Computed values

formula  symmetry  case  theory  remark  result
polar dissociation of an isolated ClNO molecule to NO⁺ and Cl⁻ by electron impact  -  -  r²SCAN-D4//ωB97X-D3(BJ)  not checked against measurements  thermochemical threshold at 0 K 7.92 eV
interstitial H in amorphous In-Zn oxide (In:Zn = 2:1)  -  168-atom sample no. 6  DD-PBE0 + transition-state theory with r²SCAN prefactors  a learned potential made the glass; the activation energy is too high, to judge by measurements  activation energy of diffusion for the defect in the +1 charge state, 100–400 °C 0.98 eV; log₁₀(D₀ / cm² s⁻¹) for charge state +1, 100–400 °C -2.0
Ru(OH)/Ru(10-15)  -  -  rev-vdW-DF2  -  d<sub>min</sub>(Ru_ads-Ru_surf) 2.48 Å; minimum bond length from adsorbed-species oxygen to surface ruthenium 2.19 Å; intramolecular Ru–O bond length of the adsorbed species 2.14 Å; intramolecular O–H bond length of the adsorbed species 0.97 Å
hexagonal Os  P6<sub>3</sub>/mmc, no. 194  aluminum diffusion via vacancies, Os-site substitutional–vacancy pair, vacancy also on the Os site  RPBE on r²SCAN geometries  not checked against measurements  migration energy in the (001) plane 2.85 eV; upper limit on the migration energy for diffusion in all three dimensions 2.92 eV; maximum saddle-point energy of the dopant-moving jumps, with the lowest dopant–vacancy pair as zero 0.83 eV; solute–vacancy binding energy (positive = attractive) 0.36 eV
gaseous AuMe(N2)  -  -  PBE0-D3(BJ)  -  molecular dipole 1.92 D; HOMO energy level -7.23 eV; calculated energy difference between the LUMO and the HOMO 5.49 eV; vibrational zero-point energy 114.5 kJ/mol; standard molar entropy at 298 K 316 J/(mol K); harmonic frequency of the strongest IR band 2431 1/cm
Cl at the asymmetric 52.2° grain boundary (3 -4 0)/(2 -11 10) (Σ75) in bcc Mo  -  lowest arrangement found, 1.34 solute atoms per nm²  r²SCAN + Landauer transport  this method missed its lab check on pure metals' clean boundaries; the solute changed the boundary's structure; a lower structure may exist  solute-induced increase in specific grain boundary resistance 0.050 fΩ m²; area-specific resistance 0.995 fΩ m²; R̄ (incident from (3 -4 0) grain) 54.3 %; R̄ (incident from (2 -11 10) grain) 53.6 %; Landauer G/A 0.5424 ×10¹⁵ S/m²
elementary step CH<sub>2</sub>OH* + * → CHOH* + H* on TaSi<sub>2</sub>(10-12) with Si termination  -  -  rev-vdW-DF2  this method missed its lab check  energy barrier for the surface reaction from the adsorbed initial state 1.14 eV
second intermediate in the aqueous cleavage of the Si-Si bond of Si(OH)3-SiH2OH (a cluster model of silicon) by OH⁻  -  3 further explicit waters, etchant at 1 mol/L, associative path; at this point: with the bond broken and a new group on the center  ωB97M-V/SMD//B3LYP-D4  -  net atomic charge of the silicon centre from intrinsic atomic orbitals 1.93 e; leaving Si atom charge (IAO) 0.17 e
In-Ga-Zn oxide (amorphous, 4:2:3 metal atomic ratio)  -  O atom (bonded to 2 In, 1 Ga and 1 Zn; 3.98 Å from the defect) at interstitial H (charge -1; as H on metal; nearest metals In at 1.9 Å, In at 2.1 Å, In at 3.0 Å, Zn at 3.3 Å and Ga at 3.6 Å)  LAK on r²SCAN geometries  such values missed their lab check; a learned potential made the glass; usually not the lowest form at this charge  oxygen-17 quadrupolar coupling C_Q -2.52 MHz
third transition state in the aqueous cleavage of the Si-N bond of Si(NH2)2(OH)-NHSiH3 (a cluster model of silicon nitride) by water (helped by ethylenediamine)  -  3 further explicit waters, etchant at 1 mol/L, associative path; at this point: 2 H transfers  ωB97M-V/SMD//B3LYP-D4  -  Wiberg index of the scissile Si–N bond to the leaving group 0.52; net atomic charge of the silicon centre from intrinsic atomic orbitals 1.76 e; leaving N atom charge (IAO) -1.04 e
α-cristobalite SiO2(101) with 4.9 single silanols per nm²  -  Cl atom (in Cl3HfOZn; bonded to Hf; one of 3 alike) of the adsorbed product of the step Zn-O-H* + HfCl4 → Zn-O-HfCl3* + HCl (earlier: ZnMe2 binds at O-H and loses Me as CH4, then H2O replaces the grafted group's Me with OH, releasing CH4), coverage 0.61 per nm²  HSE06 ΔSCF on r²SCAN+rVV10 geometries  its lab check passed, but had no case like this; the product may have lower forms  binding energy E<sub>b</sub> of the chlorine 2p3/2 level with respect to the vacuum level of the surface without adsorbates (calibrated to one measured line) 205.09 eV
gaseous InEt3  -  name: triethylindium  ωB97X-D3(BJ)  -  zero-point energy correction 5.271 eV
monoclinic InGaZnO<sub>4</sub>  P2/m, no. 10  vacancy–vacancy defect pair (V<sub>Zn</sub>–V<sub>Zn</sub>), Ga and Zn ordered in rows, charge -1, spin 1/2, about C1 symmetry, nucleus: In with 6 O at 2.07 to 2.30 Å, 3.9 Å from the atom with the most spin  r²SCAN on HSE06 geometries  -  ¹¹⁵In nuclear quadrupole coupling constant -235 MHz; integrated spin magnetization in the atom's Voronoi volume 0.000 electrons
surface-bound H<sub>2</sub> on aluminum-terminated Al<sub>3</sub>Ta(110)  -  -  r²SCAN+rVV10//rev-vdW-DF2  the same calculation in rev-vdW-DF2 missed its lab check on binding energies  ΔG of adsorption at 200 °C and a pressure of 10 Pa, harmonic adsorbate model 0.64 eV; ΔG of adsorption at 300 °C and a pressure of 10 Pa, harmonic adsorbate model 0.78 eV; ΔG of adsorption at 400 °C and a pressure of 10 Pa, harmonic adsorbate model 0.91 eV
model native oxide of Cu: Cu<sub>2</sub>O(100), bridging OH coverage 5.6 per nm²  -  tricarbonyl(trimethylenemethane)ruthenium adsorbed on a full inhibitor layer of aniline (bound by aniline + OH* → C6H6N* + H2O; 4.2 per nm²), less one molecule per cell,, 1.43 nm² periodic slab model  r²SCAN+rVV10  -  closest approach of the molecule's O to any inhibitor H atom 2.12 Å; height of the precursor Ru atom above the topmost heavy atom of the undisturbed layer -0.2 Å; net Bader charge of the adsorbed molecule -0.06 e
hydrogen-covered silicon (001)-2×1 surface with a single subsurface carbon atom immediately under the reacting site  -  reaction PH3(g) + H* → PH2* + H2(g) (exchange with a surface group; the two bonds swap partners) at a surface Si atom, 2.36 nm² simulation cell  r²SCAN+rVV10  not checked against measurements  energy barrier measured from the adsorbed state 2.03 eV; apparent activation energy (TS relative to the separated reactants) 1.82 eV; barrier for the back reaction of the adsorbed products 2.08 eV; E<sub>a</sub>,overall incl. desorption (largest energy increase from any state to a later one) 2.03 eV
Zr(NMe2)4 adsorbed on Si(110), with one H on each top Si atom  -  coverage 0.80 per nm², intact  RPBE-D3//r²SCAN+rVV10  not checked against measurements  adsorption energy (negative if bound) -0.60 eV
AlH<sub>3</sub>(N(CH<sub>3</sub>)<sub>3</sub>) adsorbate on the Al/Rh-terminated (110) surface of RhAl  -  -  rev-vdW-DF2  -  change in zero-point vibrational energy (ZPVE) upon adsorption 0.02 eV; Bader net charge Q<sub>ads</sub> 0.65 e; adsorption-induced work function change at a coverage of one adsorbate per 1.01 nm² -1.64 eV; harmonic ν<sub>max</sub> of the adsorbate 3047 1/cm
Cu3Au  Pm-3m  superlattice intrinsic stacking fault on (111), with a shift of 1/3[-1-12], under 3% compressive strain along the plane's normal, counting the work against that constant stress  r²SCAN  rough  dilatation normal to the fault plane 0.00 Å
cubic BN  F-43m, no. 216  vacancy–carbon defect pair (V<sub>B</sub>–C<sub>N</sub>), charge -2, atom: B with 1 C at 1.55 Å and 3 N at 1.55 to 1.61 Å, 1.6 Å from the defect  r²SCAN ΔSCF  such values missed their lab check, which had only other elements  B 1s core-electron binding energy shift (ΔCEBE) relative to the pristine lattice -2.07 eV; initial-state B 1s binding-energy shift with respect to the pristine crystal -1.93 eV; final-state contribution to the B 1s core-level shift relative to the perfect crystal -0.14 eV
amorphous In-Ga oxide (In:Ga = 1:5)  -  O atom (bonded to 3 Ga; 2.60 Å from the defect) at an O vacancy holding one H (charge +1; as H on metal; the missing O was bonded to 3 Ga; nearest metals Ga at 1.8 Å, Ga at 2.2 Å, Ga at 2.3 Å, Ga at 2.8 Å and Ga at 3.4 Å)  r²SCAN  such values missed their lab check; a learned potential made the glass  oxygen-17 quadrupolar coupling C_Q 3.83 MHz; η (EFG) 0.77
free-standing Hf<sub>0.5</sub>Zr<sub>0.5</sub>O<sub>2</sub> slab (parent phase: polar orthorhombic Pca21, orientation: (001), cation layers: 6)  -  polar axis c, Hf and Zr in alternate planes, with 1 × (O replaced by NH) on each face per 26 Å² cell, faces named by its polarization as cut  r²SCAN+rVV10  not checked against measurements; the film left that phase as it relaxed, and what it became depends on the search  relative change in interlayer spacing from the bulk value for cation layers 1 and 2 (layer 1 at the positive face of the polarisation) 4.1 %; relative change in interlayer spacing from the bulk value for cation layers 2 and 3 (layer 1 at the positive face of the polarisation) 4.7 %; relative change in interlayer spacing from the bulk value for cation layers 3 and 4 (layer 1 at the positive face of the polarisation) 3.8 %; relative change in interlayer spacing from the bulk value for cation layers 4 and 5 (layer 1 at the positive face of the polarisation) 4.6 %; relative change in interlayer spacing from the bulk value for cation layers 5 and 6 (layer 1 at the positive face of the polarisation) 3.6 %
polar dissociation of an isolated TaOBr molecule to TaO⁺ and Br⁻ by electron impact  -  -  PBE0-D3(BJ)//ωB97X-D3(BJ)  not checked against measurements; a ground state's spin is unsure  thermochemical threshold at 0 K 8.44 eV
bare tetragonal W2N(001), of the β-Mo2N type  -  aniline adsorbed, 1.46 nm² cell, gas at 10 Pa  transition-state theory on rev-vdW-DF2//r²SCAN+rVV10  not checked against measurements; its electronic state is in doubt; the slab has a lower form  log10 θ<sub>mol</sub>,eq (fractional, non-reactive) at 250 °C 0.0
SiO<sub>2</sub> on polar 4H-SiC surfaces  -  C atom (bonded to 4 Si at 1.79 to 1.86 Å; 2.7 Å from the defect's centre; 1.6 Å into the 4H-SiC from the interface at the Si face (0001) of 4H-SiC) at interstitial H (charge 0; spin moment 1 μB; 0.6 Å into the amorphous SiO2 from the interface at the Si face (0001) of 4H-SiC) in a stack  HSE06 ΔSCF  atoms' shifts narrowly missed their lab check; one small model of the interface; the mean of any spin-split line  C 1s chemical shift relative to the same atom in the absence of the defect 0.65 eV
a-Si<sub>3</sub>N<sub>4</sub> surface bearing 4.3 NH<sub>2</sub> groups and 4.3 NH groups per nm²  -  reaction N-H* + Ru(EtCp)(dmpd) → N-Ru(EtCp)* + Hdmpd (Ru(EtCp)(dmpd) = (2,4-dimethylpentadienyl)(ethylcyclopentadienyl)ruthenium), 1.16 nm² periodic slab model  r²SCAN+rVV10  its edge-sharing tetrahedra may be unusually reactive; one patch of a glass that a learned potential made; the slab has a lower form  interatomic distance across the newly formed Ru–N bond in the relaxed product 1.94 Å
water-induced Si–C bond rupture in a low-κ organosilicate modeled as a SiF<sub>3</sub>-CH<sub>3</sub> cluster in aqueous solution  -  pure water, 2 explicit water molecules added, via the associative pathway  r²SCAN-D4/SMD//B3LYP-D4  this method missed its lab check  largest free energy barrier at 25 °C measured from the reactants or any preceding minimum 134.9 kJ/mol; log10 k (Eyring, per bond, k in s⁻¹, 25 °C, pure water) -10.8
aqueous equilibrium [TaO(OH)4(H2O)]⁻ + C6H8O7 ⇌ [Ta(C6H5O7)(OH)3]⁻ + 3 H2O  -  ligand, in any protonation state: citrate  LC-ωPBE-D3(BJ)/SMD//B3LYP-D4 with no outer waters  not checked against measurements, and ωB97M-V/SMD's mean absolute error on binding constants is 8.1 log units  decimal logarithm of the equilibrium constant K at 25 °C 22.7
the gas-phase protolysis Cu(iPr-amd) + N2H4 → Cu(NH2NH) + HiPr-amd  -  HiPr-amd: N,N'-diisopropylacetamidine, iPr-amd: N,N'-diisopropylacetamidinate  r²SCAN-D4//ωB97X-D3(BJ)  the same calculation in ωB97M-V missed its lab check on transition metals' reaction enthalpies  H(products) − H(reactants) at 298 K 55.8 kJ/mol
adsorbed BOC(CH<sub>3</sub>)(CHC(CH<sub>3</sub>)(O)) on Rh(111)  -  -  optB88-vdW//rev-vdW-DF2  the same calculation in rev-vdW-DF2 missed its lab check  formation energy referenced to gas-phase BH<sub>3</sub>, H<sub>2</sub>O, CH<sub>4</sub> and H<sub>2</sub> 1.87 eV
gaseous Ta(N(CH3)2)5  -  -  ωB97X-D3(BJ)  -  μ<sub>tot</sub> 0.64 D
pristine (0001) facet of α-phase Al<sub>2</sub>O<sub>3</sub>  -  surface O atom (bonded to 3 Al, and to W of the adsorbate; level with the adsorbate-free surface's top heavy atom; one of 2 alike) beside reacted WF6 (split into F4W (on Al and O) and 2 × F (on Al)), adsorption density 0.73 nm⁻²  r²SCAN+rVV10  other products may be lower  distance from O to its nearest bonded Al neighbour 1.94 Å; longest O–Al bond 2.12 Å; O–W(ads) bond length 2.06 Å